Simulation summary

Q: What does DFT-PBEsol give for Cr2Ir3Pt3 (Fmmm) (on the lattice of Cr2Co3Ir3)?
A: The electronic density of states near the Fermi level (within about 0.2 eV) is 0.774 states/eV per atom, the DOS spin polarization near E_F is 43.06 % and the maximum atom-resolved spin moment is 1.774 Bohr magnetons.

Q: What does DFT-r2SCAN give for Pd₃NiCu₂ (P4/mmm, No. 123)?
A: The B_0 is 179 GPa.

Q: What does DFT-PBEsol give for paramontroseite VO2 (Pnma)?
A: The electronic density of states near the Fermi level (within about 0.4 eV) is 0.512 states/eV per atom, the DOS spin polarization near E_F is 85.89 % and the maximum atom-resolved spin moment is 0.772 Bohr magnetons.

Task: estimate the DFT-r2SCAN result for MnFeHfGa₂ (I4̄m2, No. 119).
Answer: electronic density of states near the Fermi level (within about 0.2 eV) 0.641 states/eV per atom, DOS spin polarization near E_F -7.85 %, maximum atom-resolved spin moment 3.257 Bohr magnetons and local orbital moment on the most magnetic species -0.005 Bohr magnetons